Calculated properties

La$_3$Bi$_6$SbAs$_2$ (C2/m); DFT-PBEsol; density 9.643 g/cm³; mean distance to the nearest neighbour 3.224 Å; lattice constant a 12.26 Å; lattice constant b 6.575 Å; lattice constant c 8.349 Å; β of the conventional cell 96.17 °
SeS3 (P1); HSE06+D3; density 2.478 g/cm³; mean distance to the nearest neighbour 2.055 Å; mean distance from S to its nearest neighbour 2.021 Å; mean distance from Se to its nearest neighbour 2.158 Å; vs expt.: SeS3 (phase not stated): density 2.44 g/cm³
GdAuF6 (R-3); DFT-PBEsol (remark: doubtful); density 5.360 g/cm³; lattice constant a 5.806 Å; lattice constant c 14.90 Å; mean distance from the Gd site to its 6 nearest neighbours 2.199 Å
Tl2NaIrF6 (Fm-3m); DFT-HSE06; density 7.627 g/cm³; mean distance to the nearest neighbour 2.254 Å; lattice constant a 8.630 Å; mean distance from the Tl site to its 12 nearest neighbours 3.054 Å
NbNi$_4$ (I4/m); DFT-r2SCAN; density 9.259 g/cm³; mean distance to the nearest neighbour 2.497 Å; lattice constant a 5.751 Å; lattice constant c 3.553 Å; mean distance from the Ni site to its 12 nearest neighbours 2.549 Å
Nb$_3$Pt$_2$ (I4/mmm); DFT-r2SCAN; density 13.38 g/cm³; mean distance to the nearest neighbour 2.804 Å; lattice constant a 2.804 Å; lattice constant c 21.12 Å; mean distance from the Pt site to its 12 nearest neighbours 2.840 Å
LiYSeTe (P3m1); DFT-r2SCAN; density 4.427 g/cm³; mean distance to the nearest neighbour 2.663 Å; lattice constant a 4.289 Å; lattice constant c 7.121 Å; mean distance from the Y site to its 6 nearest neighbours 2.986 Å
Au2ZnGeS4 (I-42m); DFT-r2SCAN; density 6.478 g/cm³; mean distance to the nearest neighbour 2.330 Å; lattice constant a 5.361 Å; lattice constant c 11.78 Å; mean distance from the Au site to its 4 nearest neighbours 2.498 Å